Calculations on the ligand transfer O* + PCl3 → O-PCl2* + Cl*, which hands Cl to a top Ga atom (originally bonded to 3 O) on unmodified β-Ga2O3(010) surface (lateral cell area of 1.37 nm²) with r2SCAN+rVV10 (remark: the surface is metastable, as it has a lower form) yield a d_Cl-Ga (new bond, product) of 2.26 angstrom and a d_P-O (new bond, product) of 1.56 angstrom.